First-principles data

Sn2Rh [I4/mcm], niobium-for-rhodium substitution, site fraction 1/8 / DFT (r2SCAN) / ΔE_sub 1.27 eV
YbCsS2 [P63/mmc], chlorine-for-sulfur substitution, site fraction 1/16 / SOGGA (remark: doubtful: it includes the strain energy of another functional's geometry) / ΔE_sub 0.56 eV
NbTiC [R3m], phosphorus-for-carbon substitution (site 2 of 2), site fraction 1/8 / mBEEF (remark: doubtful: it includes the strain energy of another functional's geometry) / ΔE_sub 1.03 eV
AuTa14S2 [R-3], nitrogen-for-sulfur substitution, site fraction 1/4 / DFT (PBEsol) / ΔE_sub 0.66 eV
CdCu2SiS3Se [Cm], chlorine-for-sulfur substitution (site 1 of 2), site fraction 1/12 / DFT (r2SCAN) (remark: doubtful) / ΔE_sub 1.62 eV
IrTi3O [I4/mcm], indium-for-iridium substitution, site fraction 1/8 / hybrid DFT (HSE06) / ΔE_sub 2.46 eV
ordered Sn0.5Ge0.5 [R3m], antimony-for-tin substitution (site 1 of 4), site fraction 1/16 / r2SCAN+SOC (remark: doubtful: it includes the strain energy of another functional's geometry) / ΔE_sub 0.62 eV
Ga3AgAu4La2 [C222], silicon-for-gallium substitution (4-fold site), site fraction 1/9 / hybrid DFT (HSE06) (remark: doubtful: it includes the strain energy of another functional's geometry) / ΔE_sub 0.10 eV
Mg2MoPd9 [P4/mmm], Cd substituting for Mg, 1 in 8 / DFT (PBEsol) / ΔE_sub 0.84 eV
zircon-type VLuO4, lanthanum-for-lutetium substitution, site fraction 1/6 / DFT (PBEsol) / ΔE_sub 0.22 eV
W [Pm-3n], Y substituting for W (14-fold site), 1 in 32 / optB88-vdW (remark: doubtful: it includes the strain energy of another functional's geometry) / ΔE_sub 2.47 eV
Al7PAs6 [Cm], Ge substituting for As (site 6 of 6), 1 in 18 / DFT (PBEsol) / ΔE_sub 1.90 eV
Ti2AlC MAX phase [P63/mmc], Au substituting for Ti, 1 in 16 / r2SCAN+rVV10 / ΔE_sub 3.48 eV
In2RuY6 [P31m], gadolinium-for-yttrium substitution (14-fold site), site fraction 1/18 / DFT (PBEsol) / ΔE_sub 0.00 eV
ScIr2In [Fm-3m], Sn substituting for In, 1 in 8 / DFT (PBEsol) / ΔE_sub 0.00 eV
WTa2S5Se [Cm], nitrogen-for-sulfur substitution (site 3 of 3), site fraction 1/20 / r2SCAN+D3(BJ) / ΔE_sub 1.55 eV
MoWTaP3 [R3], zirconium-for-tantalum substitution, site fraction 1/4 / r2SCAN+SOC / ΔE_sub -0.61 eV
vysotskite (PdS) [P42/m], bromine-for-sulfur substitution, site fraction 1/16 / DFT (PBEsol) / ΔE_sub 0.83 eV
Nb2Te [P4/nmm], iodine-for-tellurium substitution, site fraction 1/8 / rVV10 / ΔE_sub 0.37 eV
Sc8P3S4O [R-3m], carbon-for-phosphorus substitution, site fraction 1/6 / DFT (r2SCAN) / ΔE_sub 1.22 eV
1T-SiTe2 [P-3m1], Bi substituting for Te, 1 in 36 / rVV10 / ΔE_sub 0.48 eV
CdPb2SeTe2 [P-3m1], arsenic-for-tellurium substitution, site fraction 1/8 / DFT (r2SCAN) / ΔE_sub 1.52 eV
Au5Ta [Amm2], molybdenum-for-tantalum substitution, site fraction 1/6 / r2SCAN+SOC (remark: doubtful: it includes the strain energy of another functional's geometry) / ΔE_sub 0.82 eV
Rh4ScLa2Ge3 [C222], bismuth-for-germanium substitution (8-fold site), site fraction 1/9 / PET-OMat-S (machine-learned potential) / ΔE_sub 0.63 eV